Relaxed structures from a DFT study of these cases:
- a Si dangling bond (backed by two O and one Si) with Sb in place of the Si near the interface of SiO2 on Si(001) (model 2)
- a Si dangling bond (backed by two O and one Si) near the interface of SiO2 on Si(001) (model 2)

They can include metastable forms and reference structures, such as a clean host or a free molecule. Learned potentials proposed many of the starting structures, and made any amorphous part.

A periodic cell (H5O84SbSi166, charge +1, net moment 1 μB), relaxed in r2SCAN:
256
Lattice="12.1738 0 0 0 12.1738 0 0.0833 -0.0539 29.9199" pbc="T T T"
H 12.133 8.171 0.067
Si 9.07 6.934 0.207
Si 7.024 10.735 0.536
Si 4.112 5.24 0.671
O 7.857 7.918 0.675
Si 0.932 0.397 0.823
O 8.609 5.559 0.931
H 3.524 1.221 1.133
Si 10.064 2.995 1.101
O 3.876 6.792 1.071
Si 11.165 7.742 1.091
Si 4.911 1.749 1.221
Si 0.026 4.083 1.219
O 2.041 11.411 1.156
Si 10.907 11.632 1.268
Si 7.315 8.834 1.938
O 2.981 9.089 1.904
Si 6.147 0.04 2.213
Si 8.735 4.58 2.237
Si 1.134 2.324 2.303
Si 4.739 3.748 2.372
Si 3.543 7.64 2.422
Si 9.918 1.135 2.493
Si 12.056 6.055 2.463
Si 10.99 9.639 2.469
Si 2.51 10.555 2.464
Si 6.738 4.263 3.537
Si 5.592 7.992 3.519
Si 7.925 0.651 3.643
Si 9.026 9.18 3.63
Si 4.356 11.49 3.623
Si 2.959 2.995 3.681
Si 1.791 6.662 3.711
Si 10.275 5.449 3.825
Si 0.626 10.213 3.839
Si 11.646 1.805 3.88
Si 6.131 6.117 4.901
Si 3.678 1.155 4.982
Si 7.306 2.47 4.995
Si 9.639 7.34 5.046
Si 4.938 9.705 5.022
Si 8.487 10.984 5.026
Si 2.396 4.826 5.055
Si 0.043 12.096 5.138
Si 10.974 3.648 5.164
Si 1.224 8.418 5.171
Si 4.289 5.475 6.313
Si 1.893 0.561 6.423
Si 5.486 1.826 6.356
Si 9.108 3.031 6.428
Si 7.852 6.699 6.412
Si 11.494 7.884 6.439
Si 3.098 9.089 6.413
Si 6.701 10.358 6.417
Si 10.33 11.536 6.415
Si 0.617 4.268 6.49
Si 4.883 3.657 7.72
Si 6.091 0.009 7.75
Si 9.734 1.192 7.768
Si 1.251 2.395 7.776
Si 8.503 4.87 7.766
Si 12.147 6.087 7.82
Si 3.679 7.264 7.752
Si 7.277 8.525 7.775
Si 10.935 9.721 7.789
Si 2.479 10.913 7.782
Si 7.918 0.589 9.121
Si 11.58 1.784 9.119
Si 3.066 3.043 9.118
Si 6.684 4.253 9.127
Si 1.828 6.718 9.129
Si 5.456 7.919 9.14
Si 9.101 9.121 9.136
Si 0.619 10.334 9.122
Si 4.287 11.576 9.13
Si 10.313 5.467 9.156
Si 3.665 1.21 10.497
Si 7.288 2.399 10.47
Si 10.948 3.608 10.463
Si 2.443 4.875 10.462
Si 6.103 6.101 10.479
Si 9.725 7.315 10.499
Si 1.222 8.534 10.515
Si 4.865 9.755 10.502
Si 8.522 10.946 10.498
Si 12.189 12.138 10.509
Si 9.114 2.984 11.815
Si 0.596 4.262 11.793
Si 4.271 5.489 11.819
Si 1.851 0.581 11.871
Si 5.482 1.806 11.872
Si 7.9 6.74 11.862
Si 11.539 7.947 11.86
Si 3.035 9.195 11.876
Si 6.69 10.374 11.851
Si 10.362 11.512 11.871
Si 1.246 2.452 13.142
Si 8.499 4.84 13.107
Si 12.122 6.079 13.139
Si 3.696 7.337 13.145
Si 9.715 1.154 13.196
Si 4.907 3.671 13.183
Si 7.349 8.606 13.234
Si 10.973 9.728 13.325
Si 2.417 10.96 13.343
Si 6.031 12.138 13.263
Si 1.802 6.749 14.38
Si 11.591 1.808 14.452
Si 3.074 3.058 14.504
Si 10.265 5.453 14.48
Si 5.509 7.971 14.525
Si 7.877 0.547 14.579
Si 6.733 4.286 14.55
Si 9.135 9.179 14.714
Si 4.253 11.523 14.737
Si 0.592 10.357 14.761
Si 2.554 5.002 15.702
Si 10.963 3.615 15.775
Si 6.355 6.221 15.847
Si 7.404 2.45 15.857
Si 9.408 7.137 15.906
Si 12.134 0.144 16.012
Si 3.657 1.296 15.955
Si 1.175 8.364 15.963
Si 4.83 9.596 16.104
Si 8.494 11.023 16.134
O 7.872 6.669 16.442
Si 0.602 4.495 16.943
Si 4.215 6.06 17.062
Si 11.52 7.315 17.134
Si 5.547 2.029 17.194
Si 9.353 2.61 17.2
Si 10.102 0.275 17.271
Si 1.78 0.899 17.327
Si 3.208 8.241 17.315
Si 6.719 10.063 17.472
O 12.127 5.865 17.601
O 5.309 3.416 18.006
H 2.156 11.949 18.223
O 5.948 0.956 18.337
Si 1.428 2.975 18.486
O 11.477 8.168 18.51
O 9.135 3.382 18.652
Si 4.228 4.397 18.71
O 3.015 8.518 18.926
O 2.875 3.545 18.989
Si 5.983 11.665 18.992
O 9.879 10.127 19.2
O 9.024 7.712 19.443
Si 10.47 11.623 19.43
O 6.206 6.956 19.501
Si 10.353 8.624 19.56
O 4.519 11.344 19.614
Sb 7.271 8.601 19.735
O 0.435 2.902 19.763
O 12.04 11.643 19.881
O 4.775 4.845 20.161
O 7.06 11.674 20.218
Si 8.893 3.198 20.251
O 7.879 1.962 20.473
Si 2.962 8.305 20.539
O 9.622 0.04 20.681
Si 5.335 6.265 20.692
O 2.316 -0.004 20.786
Si 8.091 0.458 21.02
O 10.296 2.852 20.967
O 8.233 4.478 20.994
O 4.07 7.229 21.042
O 1.478 7.873 20.991
O 11.079 8.718 20.989
Si 3.651 11.259 20.976
Si 11.884 2.731 21.192
O 3.276 9.718 21.243
Si 0.746 12.076 21.188
O 0.169 1.294 21.767
O 11.7 6.381 21.826
Si 0.062 7.902 21.769
O 6.265 5.914 21.981
O 4.553 11.746 22.216
O 0.131 3.848 22.26
Si 7.337 4.741 22.334
O 0.669 10.963 22.33
H 7.868 0.338 22.461
O 6.622 3.347 22.773
Si 12.008 5.269 22.946
O 0.148 8.61 23.232
O 8.244 5.203 23.599
Si 12.231 10.19 23.594
O 1.153 5.764 23.716
Si 4.59 -0.002 23.772
O 4.95 1.564 23.792
O 10.714 10.723 23.802
O 10.817 5.256 24.018
Si 6.12 2.607 24.126
O 3.136 11.886 24.421
Si 9.426 4.759 24.621
O 5.707 11.372 24.606
O 9.534 3.143 24.728
O 8.206 10.625 24.768
O 7.323 1.801 24.869
O 0.956 10.487 24.915
O 3.242 5.184 25.012
O 5.605 6.341 24.964
O 6.324 8.862 24.954
Si 9.727 11.073 25.035
O 5.516 3.734 25.101
Si 1.658 5.381 25.187
O 9.673 0.513 25.253
Si 6.725 10.376 25.341
Si 8.835 1.886 25.458
Si 4.748 5.08 25.505
Si 2.391 10.962 25.51
O 0.973 3.959 25.612
Si 6.053 7.586 25.888
O 3.317 9.69 25.892
O 9.214 5.431 26.083
O 1.294 6.6 26.197
O 10.298 10.154 26.236
O 2.922 2.436 26.542
O 7.391 7.231 26.723
O 0.459 1.537 26.822
Si 1.388 2.89 26.763
O 4.87 7.896 26.947
O 2.168 11.742 26.906
O 8.78 2.22 27.037
O 6.665 10.532 26.974
O 4.727 5.147 27.124
H 3.633 2.625 27.163
Si 8.285 6.007 27.274
Si 3.736 8.978 27.294
O 12.024 8.482 27.5
Si 1.099 7.411 27.585
Si 11.134 9.854 27.574
Si 0.907 0.214 27.677
O 7.309 4.801 27.769
O 2.432 8.273 27.939
O 12.01 11.191 27.856
O 5.437 2.906 28.087
O 1.166 3.668 28.15
Si 5.773 4.499 28.155
O 5.5 0.283 28.271
O 4.416 10.04 28.329
Si 5.828 10.856 28.35
O 9.287 0.134 28.505
Si 8.879 1.703 28.546
O 9.158 6.577 28.524
O 0.916 6.26 28.733
O 10.015 9.766 28.774
Si 5.866 1.662 29.044
O 1.268 0.729 29.176
O 7.459 1.798 29.31
Si 1.315 4.772 29.295
O 9.88 2.627 29.416
O 5.495 5.114 29.617
Si 9.396 11.073 29.586
O 2.88 4.717 29.77

A periodic cell (H5O84SbSi166, charge +2), relaxed in r2SCAN:
256
Lattice="12.1738 0 0 0 12.1738 0 0.0833 -0.0539 29.9199" pbc="T T T"
H 12.142 8.164 0.073
Si 9.071 6.922 0.203
Si 7.018 10.728 0.529
Si 4.113 5.234 0.667
O 7.862 7.906 0.683
Si 0.932 0.389 0.82
O 8.613 5.547 0.931
H 3.523 1.215 1.137
Si 10.067 2.984 1.1
O 3.88 6.785 1.079
Si 11.165 7.732 1.088
Si 4.912 1.741 1.216
Si 0.03 4.073 1.214
O 2.036 11.401 1.164
Si 10.904 11.623 1.268
Si 7.314 8.83 1.931
O 2.976 9.078 1.918
Si 6.147 0.031 2.208
Si 8.736 4.569 2.236
Si 1.135 2.315 2.302
Si 4.741 3.739 2.368
Si 3.544 7.631 2.426
Si 9.916 1.123 2.496
Si 12.057 6.044 2.46
Si 10.985 9.626 2.467
Si 2.508 10.547 2.469
Si 6.737 4.253 3.536
Si 5.595 7.984 3.527
Si 7.922 0.642 3.644
Si 9.021 9.172 3.635
Si 4.358 11.484 3.625
Si 2.962 2.986 3.678
Si 1.786 6.647 3.715
Si 10.276 5.439 3.826
Si 0.616 10.205 3.844
Si 11.646 1.8 3.879
Si 6.134 6.106 4.901
Si 3.68 1.147 4.984
Si 7.305 2.46 4.996
Si 9.638 7.328 5.044
Si 4.936 9.696 5.023
Si 8.484 10.975 5.03
Si 2.401 4.812 5.056
Si 0.038 12.086 5.141
Si 10.977 3.639 5.167
Si 1.223 8.405 5.17
Si 4.288 5.469 6.314
Si 1.892 0.559 6.421
Si 5.486 1.821 6.359
Si 9.106 3.025 6.427
Si 7.848 6.694 6.416
Si 11.487 7.878 6.441
Si 3.092 9.084 6.415
Si 6.697 10.354 6.423
Si 10.326 11.531 6.421
Si 0.618 4.263 6.492
Si 4.886 3.651 7.722
Si 6.088 0.003 7.757
Si 9.732 1.188 7.771
Si 1.255 2.389 7.778
Si 8.507 4.865 7.766
Si 12.152 6.081 7.821
Si 3.678 7.255 7.753
Si 7.274 8.518 7.778
Si 10.934 9.712 7.794
Si 2.475 10.905 7.784
Si 7.915 0.588 9.124
Si 11.58 1.785 9.117
Si 3.067 3.043 9.118
Si 6.682 4.254 9.128
Si 1.824 6.719 9.131
Si 5.448 7.918 9.144
Si 9.094 9.12 9.141
Si 0.617 10.334 9.125
Si 4.28 11.576 9.134
Si 10.31 5.468 9.156
Si 3.664 1.209 10.5
Si 7.29 2.401 10.47
Si 10.952 3.608 10.461
Si 2.445 4.873 10.461
Si 6.104 6.1 10.479
Si 9.726 7.311 10.501
Si 1.221 8.53 10.521
Si 4.86 9.749 10.509
Si 8.52 10.944 10.503
Si 12.188 12.137 10.51
Si 9.113 2.99 11.813
Si 0.594 4.268 11.793
Si 4.265 5.495 11.819
Si 1.848 0.587 11.87
Si 5.482 1.811 11.873
Si 7.893 6.745 11.864
Si 11.534 7.954 11.862
Si 3.025 9.201 11.884
Si 6.684 10.378 11.853
Si 10.361 11.516 11.87
Si 1.247 2.457 13.142
Si 8.501 4.845 13.106
Si 12.121 6.082 13.139
Si 9.717 1.158 13.193
Si 4.91 3.678 13.18
Si 3.696 7.337 13.152
Si 7.35 8.608 13.238
Si 10.972 9.734 13.328
Si 2.413 10.967 13.348
Si 6.031 12.142 13.263
Si 1.792 6.763 14.384
Si 11.59 1.817 14.452
Si 3.072 3.067 14.505
Si 10.261 5.464 14.479
Si 5.503 7.986 14.529
Si 7.879 0.554 14.577
Si 6.728 4.296 14.552
Si 9.133 9.191 14.717
Si 4.253 11.533 14.736
Si 0.587 10.37 14.764
Si 2.566 5.015 15.7
Si 10.964 3.625 15.77
Si 6.359 6.232 15.849
Si 7.409 2.457 15.851
Si 9.41 7.148 15.908
Si 12.131 0.155 16.015
Si 3.658 1.304 15.954
Si 1.173 8.378 15.968
Si 4.831 9.611 16.108
Si 8.493 11.033 16.139
O 7.874 6.679 16.439
Si 0.603 4.504 16.938
Si 4.216 6.077 17.062
Si 11.52 7.326 17.137
Si 5.552 2.037 17.194
Si 9.352 2.621 17.202
Si 10.102 0.285 17.278
Si 1.781 0.908 17.326
Si 3.208 8.257 17.318
Si 6.719 10.075 17.476
O 12.133 5.875 17.592
O 5.323 3.436 17.986
H 2.163 11.963 18.223
O 5.945 0.968 18.339
Si 1.436 2.983 18.486
O 11.476 8.174 18.512
O 9.127 3.399 18.644
Si 4.24 4.404 18.705
O 3.015 8.525 18.925
O 2.89 3.545 18.97
Si 5.981 11.676 18.997
O 9.877 10.133 19.196
O 9.022 7.719 19.438
Si 10.469 11.626 19.439
O 6.204 6.966 19.502
Si 10.351 8.63 19.564
O 4.517 11.35 19.61
Sb 7.272 8.606 19.743
O 0.447 2.922 19.761
O 12.04 11.647 19.878
Si 8.892 3.208 20.247
O 4.782 4.851 20.154
O 7.059 11.682 20.218
O 7.882 1.967 20.46
Si 2.96 8.309 20.542
O 9.62 0.042 20.686
Si 5.335 6.271 20.696
O 2.315 -0.003 20.779
O 10.301 2.854 20.946
Si 8.089 0.468 21.022
O 8.235 4.483 20.995
O 4.065 7.228 21.039
O 1.473 7.882 20.984
O 11.076 8.723 20.991
Si 3.652 11.264 20.977
Si 11.887 2.74 21.187
O 3.281 9.721 21.242
Si 0.747 12.079 21.187
O 0.172 1.301 21.755
O 11.701 6.385 21.823
Si 0.061 7.906 21.77
O 6.266 5.918 21.981
O 4.553 11.753 22.214
O 0.123 3.852 22.26
Si 7.337 4.743 22.336
O 0.669 10.968 22.329
H 7.862 0.356 22.463
O 6.621 3.349 22.771
Si 12.008 5.275 22.946
O 0.151 8.614 23.231
O 8.244 5.204 23.601
Si 12.232 10.194 23.594
O 1.156 5.763 23.715
Si 4.591 0 23.772
O 4.952 1.565 23.792
O 10.714 10.723 23.8
O 10.817 5.264 24.018
Si 6.122 2.608 24.125
O 3.138 11.885 24.421
Si 9.428 4.76 24.621
O 5.708 11.371 24.603
O 9.54 3.145 24.729
O 8.208 10.625 24.766
O 7.327 1.802 24.867
O 0.955 10.49 24.915
O 3.243 5.18 25.012
O 5.607 6.339 24.963
O 6.326 8.859 24.951
Si 9.728 11.073 25.034
O 5.519 3.733 25.105
Si 1.659 5.376 25.184
O 9.676 0.513 25.252
Si 6.726 10.374 25.336
Si 8.838 1.886 25.454
Si 4.749 5.079 25.504
Si 2.392 10.96 25.508
O 0.974 3.955 25.61
Si 6.054 7.585 25.886
O 3.316 9.686 25.89
O 9.216 5.429 26.084
O 1.294 6.593 26.197
O 10.299 10.155 26.237
O 2.92 2.422 26.542
O 7.391 7.23 26.724
O 0.456 1.533 26.825
Si 1.388 2.884 26.759
O 4.872 7.894 26.945
O 2.168 11.737 26.908
O 8.782 2.216 27.037
O 6.665 10.53 26.971
O 4.727 5.145 27.124
H 3.635 2.628 27.153
Si 8.285 6.005 27.271
Si 3.734 8.973 27.29
O 12.024 8.478 27.501
Si 1.099 7.407 27.582
Si 11.136 9.849 27.57
Si 0.907 0.208 27.674
O 7.312 4.799 27.772
O 2.433 8.268 27.94
O 12.01 11.186 27.863
O 5.439 2.904 28.087
O 1.171 3.662 28.148
Si 5.776 4.498 28.152
O 5.498 0.279 28.27
O 4.413 10.035 28.328
Si 5.822 10.853 28.339
O 9.288 0.126 28.506
Si 8.879 1.696 28.542
O 9.159 6.572 28.524
O 0.915 6.257 28.735
O 10.017 9.756 28.775
Si 5.868 1.659 29.037
O 1.268 0.722 29.178
O 7.46 1.789 29.311
Si 1.316 4.769 29.287
O 9.882 2.614 29.42
O 5.496 5.11 29.618
Si 9.396 11.062 29.579
O 2.877 4.713 29.777

A periodic cell (H5O84SbSi166), relaxed in HSE06:
256
Lattice="12.1738 0 0 0 12.1738 0 0.0833 -0.0539 29.9199" pbc="T T T"
H 12.101 8.156 0.071
Si 9.049 6.936 0.231
Si 7.033 10.738 0.554
Si 4.105 5.249 0.685
O 7.837 7.917 0.694
Si 0.932 0.402 0.842
O 8.601 5.562 0.953
Si 10.053 3.004 1.12
O 3.89 6.798 1.089
Si 11.146 7.744 1.111
H 3.526 1.222 1.175
Si 4.914 1.75 1.248
Si 0.012 4.094 1.241
O 2.046 11.426 1.172
Si 10.913 11.635 1.291
O 2.987 9.099 1.906
Si 7.312 8.84 1.961
Si 6.155 0.044 2.229
Si 1.13 2.335 2.309
Si 8.735 4.587 2.26
Si 4.742 3.756 2.382
Si 3.544 7.652 2.434
Si 9.924 1.144 2.505
Si 12.047 6.066 2.483
Si 10.994 9.644 2.487
Si 2.516 10.561 2.474
Si 5.588 8.007 3.526
Si 6.737 4.271 3.551
Si 9.03 9.188 3.635
Si 4.358 11.494 3.627
Si 7.93 0.659 3.652
Si 2.957 3.004 3.686
Si 1.793 6.677 3.713
Si 10.272 5.459 3.841
Si 0.637 10.218 3.842
Si 11.65 1.813 3.889
Si 6.13 6.128 4.905
Si 3.679 1.164 4.979
Si 7.307 2.477 5
Si 4.941 9.717 5.032
Si 8.492 10.994 5.03
Si 2.391 4.838 5.054
Si 9.637 7.353 5.056
Si 0.049 12.105 5.137
Si 10.973 3.655 5.168
Si 1.224 8.428 5.179
Si 4.29 5.482 6.309
Si 1.896 0.565 6.419
Si 5.485 1.832 6.355
Si 9.111 3.034 6.43
Si 7.855 6.706 6.411
Si 11.5 7.89 6.438
Si 3.104 9.095 6.411
Si 6.706 10.363 6.415
Si 10.336 11.54 6.409
Si 0.618 4.274 6.489
Si 6.096 0.017 7.742
Si 4.881 3.664 7.715
Si 3.681 7.272 7.746
Si 9.738 1.196 7.762
Si 1.251 2.401 7.769
Si 8.501 4.875 7.763
Si 12.143 6.093 7.818
Si 7.279 8.533 7.771
Si 10.938 9.73 7.783
Si 2.484 10.923 7.775
Si 7.921 0.59 9.11
Si 11.584 1.784 9.111
Si 3.067 3.044 9.11
Si 6.688 4.254 9.119
Si 10.318 5.467 9.149
Si 1.833 6.718 9.118
Si 5.464 7.92 9.13
Si 9.108 9.122 9.124
Si 0.622 10.336 9.11
Si 4.292 11.578 9.118
Si 3.668 1.212 10.484
Si 7.289 2.397 10.459
Si 10.945 3.607 10.452
Si 2.443 4.879 10.45
Si 6.103 6.103 10.467
Si 9.725 7.319 10.486
Si 1.226 8.539 10.499
Si 4.87 9.762 10.482
Si 8.526 10.95 10.483
Si 12.194 12.14 10.498
Si 9.118 2.976 11.798
Si 0.599 4.259 11.776
Si 4.279 5.486 11.802
Si 7.908 6.736 11.846
Si 11.545 7.942 11.843
Si 6.695 10.374 11.831
Si 1.855 0.578 11.857
Si 5.484 1.801 11.857
Si 3.045 9.193 11.852
Si 10.364 11.509 11.856
Si 1.245 2.451 13.122
Si 8.499 4.833 13.086
Si 12.123 6.076 13.119
Si 3.698 7.341 13.117
Si 9.715 1.15 13.18
Si 4.908 3.667 13.165
Si 7.349 8.609 13.207
Si 6.031 12.133 13.245
Si 10.979 9.726 13.305
Si 2.423 10.957 13.321
Si 1.815 6.742 14.347
Si 11.594 1.802 14.428
Si 3.077 3.054 14.476
Si 6.742 4.274 14.524
Si 10.27 5.439 14.454
Si 5.516 7.964 14.496
Si 7.877 0.538 14.557
Si 9.135 9.173 14.684
Si 0.601 10.35 14.739
Si 4.253 11.515 14.719
Si 2.548 4.997 15.671
Si 7.4 2.437 15.837
Si 10.963 3.603 15.756
Si 6.36 6.215 15.808
Si 3.653 1.296 15.929
Si 9.407 7.129 15.862
Si 1.179 8.352 15.931
Si 12.143 0.142 15.983
Si 4.831 9.584 16.078
Si 8.498 11.016 16.104
O 7.876 6.664 16.405
Si 0.604 4.497 16.912
Si 4.226 6.054 17.015
Si 11.517 7.308 17.089
Si 10.108 0.268 17.23
Si 5.54 2.024 17.165
Si 9.352 2.596 17.168
Si 1.777 0.916 17.304
Si 3.21 8.223 17.28
Si 6.718 10.066 17.445
O 12.113 5.861 17.563
O 5.311 3.417 17.968
H 2.149 11.973 18.208
O 5.917 0.954 18.319
Si 1.435 2.998 18.459
O 11.47 8.159 18.466
O 9.127 3.354 18.629
Si 4.24 4.407 18.668
O 3.01 8.479 18.898
O 2.885 3.563 18.952
Si 5.981 11.667 18.968
O 9.91 10.128 19.176
O 9.025 7.731 19.426
Si 10.485 11.629 19.39
O 6.217 6.975 19.485
Si 10.365 8.621 19.525
O 4.532 11.332 19.616
Sb 7.277 8.617 19.698
O 0.471 2.947 19.76
O 12.048 11.671 19.858
O 4.79 4.854 20.119
Si 8.905 3.188 20.227
O 7.067 11.681 20.184
O 7.892 1.961 20.483
Si 2.965 8.282 20.508
O 9.629 0.04 20.636
Si 5.35 6.267 20.66
O 2.323 -0.018 20.78
O 10.318 2.851 20.926
O 11.101 8.702 20.949
Si 8.104 0.448 20.991
O 8.256 4.466 20.984
O 4.084 7.223 21.022
O 1.49 7.842 20.982
Si 3.652 11.239 20.964
Si 11.902 2.754 21.169
O 3.264 9.699 21.206
Si 0.75 12.094 21.166
O 0.198 1.321 21.739
O 11.696 6.389 21.845
Si 0.072 7.9 21.75
O 6.281 5.906 21.947
O 4.539 11.703 22.223
O 0.109 3.859 22.264
Si 7.349 4.737 22.311
O 0.64 10.995 22.316
H 7.89 0.299 22.432
O 6.627 3.351 22.759
Si 11.996 5.274 22.959
O 0.155 8.633 23.2
O 8.248 5.197 23.584
Si 12.23 10.206 23.578
O 1.14 5.758 23.735
Si 4.601 -0.018 23.766
O 4.976 1.543 23.754
O 10.713 10.721 23.815
O 10.808 5.264 24.033
Si 6.117 2.611 24.104
O 3.157 11.898 24.439
Si 9.414 4.769 24.629
O 5.72 11.361 24.6
O 9.53 3.157 24.754
O 8.209 10.612 24.79
O 7.319 1.831 24.873
O 0.97 10.501 24.886
O 3.225 5.21 25.03
O 5.599 6.338 24.966
O 6.326 8.856 24.971
Si 9.725 11.077 25.044
O 5.472 3.73 25.058
O 9.655 0.518 25.239
Si 1.643 5.39 25.208
Si 6.725 10.37 25.356
Si 8.828 1.894 25.467
Si 4.736 5.079 25.497
Si 2.388 10.976 25.511
O 0.97 3.97 25.642
Si 6.037 7.58 25.897
O 3.303 9.705 25.91
O 9.184 5.449 26.083
O 1.269 6.612 26.208
O 10.304 10.174 26.25
O 2.905 2.441 26.57
O 7.36 7.222 26.748
Si 1.377 2.902 26.795
O 0.446 1.554 26.854
O 4.84 7.89 26.935
O 2.146 11.76 26.898
O 8.781 2.204 27.048
O 6.652 10.539 26.983
O 4.734 5.128 27.113
H 3.618 2.621 27.188
Si 8.265 6.005 27.294
Si 3.724 8.982 27.302
O 12.017 8.497 27.512
Si 1.084 7.421 27.599
Si 11.129 9.869 27.592
Si 0.9 0.224 27.694
O 7.298 4.791 27.778
O 2.42 8.279 27.942
O 12.01 11.2 27.868
O 5.421 2.896 28.104
O 1.163 3.684 28.175
Si 5.763 4.487 28.162
O 5.483 0.273 28.296
O 4.423 10.024 28.339
Si 5.828 10.851 28.371
O 9.295 0.147 28.537
O 9.131 6.574 28.544
Si 8.872 1.707 28.564
O 0.905 6.27 28.741
O 10.012 9.783 28.786
Si 5.851 1.653 29.063
O 1.267 0.726 29.191
O 7.444 1.79 29.307
Si 1.3 4.788 29.322
O 9.853 2.647 29.435
O 5.471 5.114 29.611
Si 9.4 11.084 29.614
O 2.859 4.741 29.801
